First-principles data

AlFeNb (Amm2, no. 38), element: Fe; r2SCAN; range of the isomer shifts of ⁵⁷Fe's sites: 0.15 mm/s; quadrupole splitting of ⁵⁷Fe: 0.64 mm/s